Crystal, Case, Theory, Remark, Result
reduced-density amorphous InGaZnO4 (ρ = 5.53 g cm⁻³), "Zn atom (bonded to 4 O; 3.15 Å from the defect) at interstitial H (charge +1; as a hydroxyl; nearest metals In at 2.5 Å, Zn at 2.6 Å, Zn at 2.8 Å, Ga at 2.9 Å and Zn at 3.2 Å)", r2SCAN meta-GGA, "not checked against measurements; a learned potential made the glass; without the cell's charged background, about 0.2 eV higher per unit of positive charge; with the core hole its sign may differ", "ΔEB(Zn 1s, initial state) with respect to the pristine-film Zn average -0.13 eV; Zn 1s binding energy shift in the initial-state approximation, relative to the same atom without the defect -0.11 eV"
α-cristobalite SiO2(101) with 4.9 single silanols per nm², "reaction O-Hf(NEtMe)3* + MeNH2 → O-Hf(NHMe)(NEtMe)2* + HNEtMe (co-reactant's ligand exchange; following O-H* + Hf(NEtMe)4 → O-Hf(NEtMe)3* + HNEtMe; the grafted Hf is bonded to one O and one OH of the surface), 1.63 nm² cell", HSE06-D3(BJ)//r2SCAN+rVV10, r2SCAN+rVV10 missed its lab check on barriers; a barrierless path may exist; a lower path may exist, ΔE‡ (from the adsorbed state) 1.09 eV; apparent activation energy (TS relative to the separated reactants) 0.28 eV